We ran harmonic transition-state theory on r2SCAN+rVV10//rev-vdW-DF2 on CoCl2_ads + H_ads → CoCl_ads + HCl_ads on mixed Co/Si-terminated CoSi(100) pre-covered with 15.4 H per nm² (lateral cell area: 1.17 nm²) (remark: the same calculation in rev-vdW-DF2 missed its lab check on clean surfaces' barriers; the energy of spin polarization is rev-vdW-DF2's; no saddle, and the path may rise further; the slab's lower magnetic state isn't used) and found that its log10 of the forward rate constant in site⁻¹ s⁻¹ at 200 °C and unit coverages is -4.2, its log10 of the forward rate constant in site⁻¹ s⁻¹ at 300 °C and unit coverages is -1.0 and its log10 of the forward rate constant in site⁻¹ s⁻¹ at 400 °C and unit coverages is 1.2.
When Ca on Al's site next to Zn on Al's site in wurtzite AlN (P63mc) (charge -1, spin 1/2, about Cs symmetry, nucleus: Al with 4 N at 1.86 to 1.89 Å, 1.86 Å from the atom with the most spin, mean of 2 alike) is calculated with PBEsol on HSE06 geometries, the quadrupole coupling constant CQ(²⁷Al) is -3.80 MHz and the Voronoi atomic spin population ρ is 0.000 electrons.
We ran r2SCAN+rVV10 on hydroxylated wurtzite ZnO(0001) (5.6 bridging OH per nm²) with adsorbed Si2Cl6 (molecularly adsorbed at 0.92 per nm²) (remark: the slab has an unscreened polarization field; at best metastable, as a reacted form is lower in r2SCAN+rVV10; a bond of the surface opens) and found that its substrate deformation energy E_def,sub is 1.32 eV, its distortion energy of the adsorbate, E_dist,ads is 2.30 eV, its adsorbate-surface interaction energy E_int at the adsorbed geometry is -5.81 eV and its dispersion component of the adsorption energy from the nonlocal correlation functional is -0.54 eV.
We ran RPBE//rev-vdW-DF2 on the reaction Al(C2H5)3* → Al(C2H5)2* + C2H5* on Al/Rh-terminated RhAl(110) precovered with 3.0 PF3 per nm² (1.01 nm² cell) (remark: a bond is so stretched that an adsorbate may be little more than its pieces; the layer rearranges into a higher form than its reference, and a lower one may exist; an adsorbed state may be short-lived; it may split as it lands; the reactant is unbound in this method, so this means little) and found that its energy barrier for the surface reaction from the adsorbed initial state is 0.28 eV.
We ran ωB97M-V/SMD//B3LYP-D4 on the aqueous oxidation of the Ge-Ge bond of Ge(GeH3)2(OH)-GeH3 (a cluster model of germanium) by H2O2 with HCl (3 further explicit waters, etchant at 1 mol/L, its parts already together, one-step oxidation) (remark: this method missed its lab check; the change with temperature is unreliable; ωB97M-V's barriers for Ge and SiGe are far above those from measured etch rates) and found that its Gibbs energy of activation at 80 °C taken as the largest increase from the reactants or any preceding minimum is 139.0 kJ mol⁻¹ and its log10 of the reaction rate per bond in 1/s from the Eyring equation at 80 °C with the preassociated etchant complex at 1 M is -7.7.
When NH3 adsorbed on the (0001) surface of Ru precovered with 3.1 Me-amd per nm² (1.59 nm² cell, Me-amd: N,N'-dimethylacetamidinate) is calculated with RPBE//rev-vdW-DF2 (remark: the same calculation in rev-vdW-DF2 missed its lab check on clean surfaces; the clean surface's cell may differ in width), the adsorption energy penalty vs. the clean surface (positive = weaker binding) is 1.07 eV.
When a Ga atom (bonded to 6 O at 1.92 to 2.09 Å) in amorphous In-Ga-Zn-O (In:Ga:Zn = 2:3:1) (non-defective cell, melt-quench realization 4) is calculated with DFT-r2SCAN (remark: such values missed their lab check; a learned potential made the glass), the quadrupole interaction constant C_Q of the ⁷¹Ga nucleus is -11.2 MHz and the quadrupolar asymmetry is 0.61.
We ran ωB97M-V//r2SCAN+rVV10 on hexafluorobutadiene adsorbed on fluorinated bixbyite Y2O3(111), with 3.1 bridging F per nm² (molecularly adsorbed at 0.52 per nm²) (remark: not checked against measurements; at best metastable, as a reacted form is lower in r2SCAN+rVV10) and found that its Ead (negative values indicate attraction to the surface) is -2.35 eV.
When inward migration of nitrogen at the Ni/Si-terminated (010) surface of NiSi (axis setting b < a < c, 1.7 N atoms nm⁻², from the most stable adsorption site to that in the 0–2.15 Å depth window) is calculated with BEEF-vdW + harmonic transition-state theory on rescaled rev-vdW-DF2 geometries and vibrations (remark: not checked against measurements; a whole plane shifted sideways, so it may depend on the slab's size), the log₁₀[k(200 °C)/s⁻¹] is -9.5, the log₁₀[k(300 °C)/s⁻¹] is -5.6 and the log₁₀[k(400 °C)/s⁻¹] is -2.8.
When SiH3N(CH3)2* → SiH2N(CH3)2* + H* on Si-terminated tetragonal MoSi2(112) with 16.9 preadsorbed Si atoms/nm² (lateral cell area: 1.24 nm²) is calculated with harmonic transition-state theory on optB88-vdW//rev-vdW-DF2 (remark: the same calculation in rev-vdW-DF2 missed its lab check on clean surfaces' barriers; the surface itself rearranges; the layer has a lower arrangement that the search missed; the layer rearranges into a lower form than its reference; may be too fast, as any rise to the separated fragments isn't counted), the log10(kf/s⁻¹) at 200 °C is 1.1, the log10(kf/s⁻¹) at 300 °C is 2.9 and the log10(kf/s⁻¹) at 400 °C is 4.3.
When an O vacancy with added NH near the interface of monoclinic HfO2(001) on amorphous SiO2 (0.2 Å into the monoclinic HfO2 from interface 1) is calculated with DFT-r2SCAN (remark: one site in one model; a metastable level in HSE06; the same calculation in HSE06 missed its lab check), the (+1/0) charge transition level above the VBM of monoclinic HfO2 is 0.11 eV.
When a silver interstitial in macedonite (PbTiO3) (at the chemical-potential limit giving the lowest formation energy, Δμ(Ag) = 0 eV (elemental reference)) is calculated with r2SCAN with HSE06 band edges (remark: a lower state may be missing; not checked against measurements), the defect formation energy ΔHD,q (q = +3, EF = EV) is 0.48 eV, the defect formation energy ΔHD,q (q = +2, EF = EV) is 1.15 eV, the defect formation energy ΔHD,q (q = +1, EF = EV) is 1.77 eV and the formation energy with the Fermi level at midgap is 3.30 eV.
We ran rev-vdW-DF2 on the Al(N(CH3)2)(CH3)2 adsorbate on the Al-terminated ZrAl3(110) surface (D0₂₃ structure) (remark: some starts fell apart, so it may be short-lived) and found that its ΔZPVE on adsorption is 0.04 eV, its Bader charge on the adsorbate (net) is -0.98 e, its change in work function due to adsorption of one adsorbate per 1.47 nm² is -0.43 eV and its largest harmonic frequency of the adsorbed species is 3008 cm-1.
We ran HSE06 on r2SCAN+rVV10 geometries on wurtzite AlN alloyed with Be and Sn at 8.33% and 8.33% of the cation sites, respectively (fully relaxed Al40Be4Sn4N48 supercell, one special quasi-random structure) (remark: this method missed its lab check) and found that its calculated energy gap (counting any defect levels) is 3.92 eV.
When an N atom (bonded to H and 2 C) of intact adsorbed imidazole on hydroxylated monoclinic ZrO2 (-111) facet with 4.5 μ-OH groups per nm² (coverage 0.75 × 10¹⁴ cm⁻²) is calculated with HSE06 ΔSCF on r2SCAN+rVV10 geometries (remark: its lab check passed, but had no case like this), the EB(N 1s) (adsorbate-free surface E_vac = 0, calibrated to one experimental line) is 406.62 eV.
When a Zn atom (bonded to 3 O and 1 H; to 4 O without the defect; 1.68 Å from the defect) at an O vacancy with one H 4.0 Å away (charge -1; as H on metal; the missing O was bonded to 4 Zn; the metals nearest to the vacant site are In at 1.9 Å, Zn at 2.0 Å, Zn at 2.0 Å, Zn at 2.0 Å and In at 3.2 Å) in amorphous indium-zinc oxide (1:5 In:Zn) is calculated with DFT-r2SCAN (remark: not checked against measurements; a learned potential made the glass; it may ionize in a larger cell; metals trap two of the electrons, and in HSE06 such forms are almost never as stable as charge +1; without the cell's charged background, about 0.2 eV higher per unit of positive charge; with the core hole its sign may differ), the initial-state Zn 1s core-level shift (CLS) from the mean Zn binding energy in the defect-free film is 0.33 eV and the initial-state chemical shift of the Zn 1s XPS binding energy from the same atom's defect-free value is 0.49 eV.